compound	symmetry	case	functional	result
(11-20) BaZnAl2 surface	R-3m	4.3 Å film	PBEsol	electronic DOS in a window of about ±0.2 eV centered on the Fermi energy 0.749 states/eV per atom
(010) IrPtGe2 surface	P21/m	7.4 Å film	r2SCAN	electronic DOS in a window of about ±0.2 eV centered on the Fermi energy 0.471 states/eV per atom
Ti6Al2C	-	slab model of the (111) surface, about 14 Å thick (on the ordered crystal's own axes), with Ga for the outermost Al	r2SCAN	electronic DOS in a window of about ±0.2 eV centered on the Fermi energy 0.838 states/eV per atom; spin polarization near the Fermi level -30.57 %; highest spin magnetic moment among all atomic sites 0.687 μB
ordered Ta0.5Nb0.5W3	Imm2	-	BEEF-vdW	electronic DOS in a window of about ±0.2 eV centered on the Fermi energy 0.361 states/eV per atom